DFT results

We ran r²SCAN+rVV10 on LiAg3Br4 in Pm-3m and found that its conduction-band density of states effective mass is 0.23 m_e, its m*_e along the lightest axis is 0.23 m_e, its electron effective mass in the heaviest direction is 0.23 m_e, its energy separation to the next conduction band at the CBM is 0.72 eV, its valence-band DOS effective mass is 2.46 m_e and its smallest principal effective mass of holes is 0.73 m_e.
We ran r²SCAN on BiAuO2 in Cmcm and found that its conduction-band density of states effective mass is 0.34 m_e, its m*_e along the lightest axis is 0.22 m_e, its electron effective mass in the heaviest direction is 0.58 m_e, its energy separation to the next conduction band at the CBM is 0.90 eV, its valence-band DOS effective mass is 3.98 m_e and its smallest principal effective mass of holes is 0.72 m_e.
When KNa2Sb in Fm-3m is calculated with r²SCAN, the conduction-band density of states effective mass is 0.137 m_e, the m*_e along the lightest axis is 0.144 m_e, the electron effective mass in the heaviest direction is 0.144 m_e, the energy separation to the next conduction band at the CBM is 1.78 eV, the valence-band DOS effective mass is 1.755 m_e and the smallest principal effective mass of holes is 0.928 m_e.
We ran r²SCAN+rVV10 on Li4AgCl5 in I4/mmm and found that its conduction-band density of states effective mass is 0.77 m_e, its m*_e along the lightest axis is 0.40 m_e, its electron effective mass in the heaviest direction is 5.93 m_e, its energy separation to the next conduction band at the CBM is 2.45 eV, its valence-band DOS effective mass is 1.89 m_e and its smallest principal effective mass of holes is 0.40 m_e.